First-principles data

chalcopyrite AgGaSe2 in I-42d
functional: PBEsol
calculated energy band gap: 0.2 eV
experiment: band gap = 1.8 eV (chalcopyrite, 298 K, direct)

orthorhombic Sr₂SnS₃F₂ in Pnma, orthorhombic
functional: HSEsol
calculated lowest direct bandgap: 3.21 eV